Calculated properties

DFT-PBEsol run on Al3Sc [Pm-3m], random substitution of aluminum by copper, Al-site fraction 4%, overall site fraction 2.9/100 finished: typical Cu–Cu nearest-neighbor distance = 5.17 Å, typical dNN(Cu→Sc) = 2.89 Å, typical dNN(Cu→Al) = 2.78 Å, typical Sc–Sc nearest-neighbor distance = 4.03 Å, typical dNN(Sc→Al) = 2.86 Å, typical Al–Al nearest-neighbor distance = 2.86 Å